{"compound": "rhombohedral TlYS2", "space_group": "R-3m", "method": "r²SCAN+rVV10", "energy separation between the two highest valence bands [eV]": 1.06}
{"compound": "rhombohedral Ba3WO6", "space_group": "R-3", "method": "DFT (r2SCAN)", "energy separation between the two highest valence bands [eV]": 0.00}
{"compound": "tetragonal RbKSnCl4", "space_group": "I4mm", "method": "r²SCAN+rVV10", "energy separation between the two highest valence bands [eV]": 2.73}
{"compound": "rhombohedral K2BaHgCl6", "space_group": "R3", "method": "r²SCAN+rVV10", "energy separation between the two highest valence bands [eV]": 0.00}
{"compound": "monoclinic LiTaSiO5", "space_group": "P21/c", "method": "DFT (r2SCAN)", "energy separation between the two highest valence bands [eV]": 0.00}
{"compound": "tetragonal TbHoZn2As2O2", "space_group": "P4mm", "method": "DFT (r2SCAN)", "energy separation between the two highest valence bands [eV]": 0.00}
{"compound": "trigonal Cs2PoF6", "space_group": "P-3m1", "method": "DFT (r2SCAN)", "energy separation between the two highest valence bands [eV]": 1.70}
{"compound": "triclinic ZnIn2Te2S2", "space_group": "P1", "method": "r²SCAN+rVV10", "energy separation between the two highest valence bands [eV]": 0.28}
{"compound": "monoclinic NaLiThS3", "space_group": "P21/m", "method": "DFT (r2SCAN)", "energy separation between the two highest valence bands [eV]": 0.15}
{"compound": "tetragonal Sr3P2", "space_group": "I-42d", "method": "r²SCAN+rVV10", "energy separation between the two highest valence bands [eV]": 0.00}
{"compound": "trigonal ordered W0.5Mo0.5SeS", "space_group": "P3m1", "method": "r²SCAN+rVV10", "energy separation between the two highest valence bands [eV]": 0.10}
{"compound": "triclinic LiAgH2F8", "space_group": "P-1", "method": "r²SCAN+rVV10", "energy separation between the two highest valence bands [eV]": 0.14}